Simulation summary

Compound, Case, Functional, Remark, Contact hyperfine coupling to the Zn-67 nucleus [MHz], ⁶⁷Zn hyperfine principal value (smallest in magnitude) [MHz], ⁶⁷Zn hyperfine principal value (intermediate in magnitude) [MHz], Largest-magnitude principal value of the ⁶⁷Zn hyperfine tensor [MHz]
"In-Ga-Zn oxide (amorphous, 1:3:6 metal atomic ratio)", "Zn atom (neighbours O at 1.94, 1.96 and 2.10 Å; nearest metal In at 2.94 Å; 4.8 Å from the defect) with the most spin in its sphere at an O vacancy holding one H (charge 0; as H on metal; the missing O was bonded to 1 In and 2 Zn; nearest metals Zn at 1.8 Å, In at 2.2 Å, Zn at 2.5 Å, Zn at 2.8 Å and Zn at 3.0 Å)", LAK on r²SCAN geometries, not checked against measurements; a learned potential made the glass; it may ionize in a larger cell; the isotropic part lacks core polarization; this form is never the stable one in HSE06, 334, 324, 325, 354
low-density a-InGaZnO4 (ρ = 5.24 g/cm³), "Zn atom (neighbours O at 1.97, 2.02, 2.04 and 2.09 Å; H at 1.74 Å; nearest metal In at 2.99 Å; 1.74 Å from the defect) at interstitial H (charge 0; as H on metal; nearest metals Zn at 1.7 Å, Zn at 2.3 Å, Zn at 2.9 Å, Ga at 3.1 Å and In at 3.4 Å)", LAK on r²SCAN geometries, a learned potential made the glass; the isotropic part lacks core polarization; this form is never the stable one in HSE06, -8.4, -13.4, 14.0, -25.7
amorphous oxide of In and Zn in the atomic ratio 1:5, "Zn atom (neighbours O at 1.93, 1.96, 2.16 and 2.18 Å; H at 1.64 Å; nearest metal Zn at 2.83 Å; 1.64 Å from the defect) at interstitial H (charge 0; as H on metal; nearest metals Zn at 1.6 Å, Zn at 1.8 Å, In at 2.7 Å, Zn at 2.9 Å and Zn at 2.9 Å)", r²SCAN, a learned potential made the glass; the structure isn't a minimum in HSE06; the isotropic part lacks core polarization; this form is never the stable one in HSE06, -6.9, 10.9, -12.0, -19.6
"In-Ga-Zn oxide (amorphous, 1:3:2 metal atomic ratio)", "Zn atom (neighbours O at 1.86 and 1.89 Å; nearest metal Ga at 2.79 Å; 1.39 Å from the defect) at an O vacancy holding one H (charge 0; as H on metal; the missing O was bonded to 2 Ga and 1 Zn; nearest metals Zn at 1.4 Å, Ga at 1.9 Å, Ga at 2.3 Å, Zn at 3.1 Å and Zn at 3.7 Å)", r²SCAN, not checked against measurements; a learned potential made the glass; the isotropic part lacks core polarization; this form is never the stable one in HSE06, 178, 164, 172, 197
"In-Ga-Zn oxide (amorphous, 1:1:4 metal atomic ratio)", "Zn atom (neighbours O at 1.90, 2.00, 2.01, 2.10 and 2.49 Å; nearest metal Zn at 2.77 Å; 4.0 Å from the defect) at an O vacancy (charge +1; the missing O was bonded to 2 Ga and 1 Zn; nearest metals Ga at 1.6 Å, Zn at 1.8 Å, Ga at 2.0 Å, Ga at 3.3 Å and Ga at 3.4 Å)", HSE06 on r²SCAN geometries, not checked against measurements; a learned potential made the glass; it may ionize in a larger cell; the isotropic part lacks core polarization; this form is never the stable one in HSE06, 23.3, 22.6, 22.7, 24.7
"In-Ga-Zn oxide (amorphous, 1:1:2 metal atomic ratio)", "Zn atom (neighbours O at 1.87, 1.95, 2.02 and 2.11 Å; nearest metal Ga at 2.76 Å; 4.25 Å from the defect) at an O vacancy (charge +1; the missing O was bonded to 2 In and 1 Ga; nearest metals In at 2.1 Å, Ga at 2.5 Å, In at 2.6 Å, Zn at 3.1 Å and In at 4.0 Å)", r²SCAN, not checked against measurements; a learned potential made the glass; the isotropic part lacks core polarization; this form is never the stable one in HSE06, 33.6, 32.3, 32.7, 35.7
amorphous oxide of In and Zn in the atomic ratio 1:1, "Zn atom (neighbours O at 1.94, 1.95, 1.97 and 2.03 Å; nearest metal Zn at 2.82 Å; 4.09 Å from the defect) at interstitial H (charge 0; as H on metal; nearest metals Zn at 1.7 Å, In at 2.1 Å, Zn at 2.4 Å, Zn at 2.9 Å and In at 3.0 Å)", r²SCAN, a learned potential made the glass; the structure isn't a minimum in HSE06; the isotropic part lacks core polarization; this form is never the stable one in HSE06, 2.2, -0.3, 1.6, 5.2
amorphous oxide of Ga and Zn in the atomic ratio 1:2, "Zn atom (neighbours O at 2.01, 2.01 and 2.13 Å; nearest metal Ga at 2.68 Å; 3.33 Å from the defect) at an O vacancy holding one H (charge 0; as H on metal; the missing O was bonded to 2 Ga and 2 Zn; nearest metals Ga at 1.8 Å, Zn at 2.6 Å, Zn at 2.8 Å, Zn at 3.3 Å and Ga at 3.4 Å)", r²SCAN, not checked against measurements; a learned potential made the glass; the isotropic part lacks core polarization; this form is never the stable one in HSE06, 254, 242, 246, 274
"In-Ga-Zn oxide (amorphous, 5:1:6 metal atomic ratio)", "Zn atom (neighbours O at 1.92, 1.98, 1.98 and 2.00 Å; H at 1.70 Å; nearest metal Zn at 2.83 Å; 1.7 Å from the defect) at interstitial H (charge 0; as H on metal; nearest metals Zn at 1.7 Å, In at 2.3 Å, In at 2.5 Å, In at 3.1 Å and Zn at 3.2 Å)", r²SCAN, a learned potential made the glass; the structure isn't a minimum in HSE06; the isotropic part lacks core polarization; this form is never the stable one in HSE06, -59.8, -37.2, -64.6, -77.7
amorphous Ga-Zn oxide (Ga:Zn = 1:5), "Zn atom (neighbours O at 1.81, 1.86 and 2.03 Å; nearest metal Zn at 2.76 Å; 4.17 Å from the defect) at an O vacancy (charge +1; the missing O was bonded to 4 Zn; nearest metals Zn at 1.8 Å, Zn at 1.9 Å, Zn at 2.0 Å, Zn at 2.4 Å and Zn at 3.1 Å)", r²SCAN, not checked against measurements; a learned potential made the glass; the isotropic part lacks core polarization; this form is never the stable one in HSE06, 23.6, 23.1, 23.4, 24.3
amorphous oxide of Ga and Zn in the atomic ratio 1:1, "Zn atom (neighbours O at 1.97, 2.00, 2.09, 2.10 and 2.12 Å; nearest metal Ga at 2.88 Å; 4.78 Å from the defect) at an O vacancy (charge +1; the missing O was bonded to 2 Ga and 1 Zn; nearest metals Ga at 1.9 Å, Zn at 2.2 Å, Ga at 2.9 Å, Ga at 3.0 Å and Ga at 3.6 Å)", HSE06 on r²SCAN geometries, not checked against measurements; a learned potential made the glass; the isotropic part lacks core polarization; this form is never the stable one in HSE06, 8.2, 6.8, 7.7, 10.1
"In-Ga-Zn oxide (amorphous, 2:1:3 metal atomic ratio)", "Zn atom (neighbours O at 1.90, 1.95 and 1.96 Å; nearest metal Ga at 2.88 Å; 1.91 Å from the defect) at an O vacancy (charge +1; the missing O was bonded to 1 Ga and 3 Zn; nearest metals Ga at 1.8 Å, Zn at 1.9 Å, Zn at 2.4 Å, Zn at 2.4 Å and Zn at 3.3 Å)", r²SCAN, not checked against measurements; a learned potential made the glass; it may ionize in a larger cell; the isotropic part lacks core polarization; this form is never the stable one in HSE06, 129, 120, 121, 145
amorphous In-Ga-Zn oxide (In:Ga:Zn = 3:1:2), "Zn atom (neighbours O at 1.90, 1.97 and 1.99 Å; nearest metal Ga at 2.68 Å; 1.96 Å from the defect) at an O vacancy (charge +1; the missing O was bonded to 1 In, 1 Ga and 2 Zn; nearest metals Ga at 1.9 Å, Zn at 2.0 Å, Zn at 2.4 Å, In at 2.6 Å and In at 3.4 Å)", HSE06 on r²SCAN geometries, not checked against measurements; a learned potential made the glass; the isotropic part lacks core polarization; this form is never the stable one in HSE06, 184, 172, 174, 205
amorphous oxide of Ga and Zn in the atomic ratio 2:1, "Zn atom (neighbours O at 1.88, 1.90, 2.03 and 2.07 Å; nearest metal Zn at 2.86 Å; 2.54 Å from the defect) at an O vacancy (charge +1; the missing O was bonded to 2 Ga and 2 Zn; nearest metals Ga at 1.8 Å, Zn at 2.1 Å, Ga at 2.4 Å, Zn at 2.5 Å and Ga at 3.4 Å)", LAK on r²SCAN geometries, not checked against measurements; a learned potential made the glass; the isotropic part lacks core polarization; this form is never the stable one in HSE06, -11.0, -10.2, -10.5, -12.3
"In-Ga-Zn oxide (amorphous, 3:1:1 metal atomic ratio)", "Zn atom (neighbours O at 1.99, 2.01, 2.02 and 2.05 Å; nearest metal Zn at 3.13 Å; 2.4 Å from the defect) at interstitial H (charge 0; as H on metal; nearest metals In at 1.9 Å, Ga at 2.0 Å, Zn at 2.4 Å, In at 3.5 Å and Zn at 3.6 Å)", r²SCAN, a learned potential made the glass; the structure isn't a minimum in HSE06; the isotropic part lacks core polarization; this form is never the stable one in HSE06, -14.8, -14.5, -14.8, -15.0
amorphous oxide of Ga and Zn in the atomic ratio 5:1, "Zn atom (neighbours O at 1.96, 1.96, 2.02 and 2.11 Å; nearest metal Ga at 2.88 Å; 4.61 Å from the defect) at an O vacancy (charge +1; the missing O was bonded to 2 Ga and 1 Zn; nearest metals Ga at 1.5 Å, Zn at 2.3 Å, Ga at 2.4 Å, Ga at 3.0 Å and Zn at 3.5 Å)", HSE06 on r²SCAN geometries, not checked against measurements; a learned potential made the glass; the isotropic part lacks core polarization; this form is never the stable one in HSE06, 6.7, 5.9, 6.4, 7.8
"In-Ga-Zn oxide (amorphous, 1:4:1 metal atomic ratio)", "Zn atom (neighbours O at 1.91, 1.98, 1.99 and 2.00 Å; nearest metal In at 2.99 Å; 2.2 Å from the defect) at an O vacancy (charge +1; the missing O was bonded to 2 Ga and 1 Zn; nearest metals Ga at 1.8 Å, Ga at 1.9 Å, Zn at 2.2 Å, Zn at 3.6 Å and Zn at 3.7 Å)", HSE06 on r²SCAN geometries, not checked against measurements; a learned potential made the glass; the isotropic part lacks core polarization; this form is never the stable one in HSE06, -3.6, -2.4, -3.2, -5.3
amorphous In-Zn oxide (In:Zn = 1:3), "Zn atom (neighbours O at 1.92, 1.96, 1.99 and 2.04 Å; nearest metal Zn at 2.62 Å; 2.15 Å from the defect) at an O vacancy (charge +1; the missing O was bonded to 1 In and 3 Zn; nearest metals In at 1.9 Å, Zn at 2.2 Å, Zn at 2.5 Å, Zn at 2.5 Å and In at 3.3 Å)", LAK on r²SCAN geometries, not checked against measurements; a learned potential made the glass; it may ionize in a larger cell; the isotropic part lacks core polarization; this form is never the stable one in HSE06, 5.4, 2.1, 5.6, 8.4
amorphous oxide of In and Zn in the atomic ratio 1:2, "Zn atom (neighbours O at 1.90, 1.91, 1.99 and 2.06 Å; nearest metal Zn at 2.87 Å; 4.37 Å from the defect) at an O vacancy (charge +1; the missing O was bonded to 1 In and 2 Zn; nearest metals Zn at 1.9 Å, In at 2.0 Å, Zn at 2.9 Å, Zn at 3.3 Å and Zn at 3.4 Å)", LAK on r²SCAN geometries, not checked against measurements; a learned potential made the glass; it may ionize in a larger cell; the isotropic part lacks core polarization; this form is never the stable one in HSE06, 12.2, 11.0, 11.4, 14.3
"In-Ga-Zn oxide (amorphous, 2:1:1 metal atomic ratio)", "Zn atom (neighbours O at 1.93, 1.95, 2.01 and 2.17 Å; nearest metal In at 2.97 Å; 2.18 Å from the defect) at an O vacancy (charge +1; the missing O was bonded to 3 In and 1 Zn; nearest metals In at 2.1 Å, Zn at 2.2 Å, In at 2.3 Å, In at 2.5 Å and Ga at 3.3 Å)", r²SCAN, not checked against measurements; a learned potential made the glass; it may ionize in a larger cell; the isotropic part lacks core polarization; this form is never the stable one in HSE06, 36.5, 35.0, 35.3, 39.1
"In-Ga-Zn oxide (amorphous, 4:1:1 metal atomic ratio)", "Zn atom (neighbours O at 1.87, 1.91 and 1.93 Å; nearest metal In at 3.05 Å; 1.96 Å from the defect) at an O vacancy holding one H (charge 0; as H on metal; the missing O was bonded to 1 In and 2 Ga; nearest metals In at 1.9 Å, Zn at 2.0 Å, In at 2.4 Å, In at 2.5 Å and Ga at 3.4 Å)", LAK on r²SCAN geometries, not checked against measurements; a learned potential made the glass; the structure isn't a minimum in HSE06; the isotropic part lacks core polarization; this form is never the stable one in HSE06, -1.0, -5.5, -8.1, 10.8